Simulation summary

Q: What does HISS give for interstitial carbon close to the interface of SiO₂ with the (112̄0) face of 4H-SiC (0.7 Å into the amorphous SiO2 from interface 2, bonded to 1 C + 1 O at charge +2, bonded to 1 O + 2 Si at charge -2) (remark: one site in one model; includes a wider rearrangement of the stack; the defect moves or rebonds away from this site; its depth differs with its charge; the same calculation in HSE06 missed its lab check)?
A: The effective correlation energy U_eff at charge state -1 is 2.04 eV.